First-principles data

Compound  Space group  Functional  Remark  e31 coefficient [C/m2]  e32 coefficient [C/m2]  e33 coefficient [C/m2]  e35 coefficient [C/m2]
monoclinic CuGe2P3  No. 9  r2SCAN  signs depend on the cell's orientation  0.07  0.08  -0.32  0.04